Calculated properties

GGA-PBEsol predicts that MoSiB4 (space group P6/mmm) has a formation energy of 0.08 eV per atom.